- double perovskite AgCs2SbCl6 (Fm-3m, cubic), ε = -3% along [001], all other strain components zero: PET-OMAD-S (machine-learned potential) energy relative to the unstrained cell 4.608 meV/atom, uniaxial stress, positive in tension -1.792 GPa
- monoclinic BiSnCuAu (P2/m, monoclinic): DFT (PBE) shortest distance from Au to its first shell of neighbours 2.676 Å, longest distance from Au to its first shell of neighbours 2.964 Å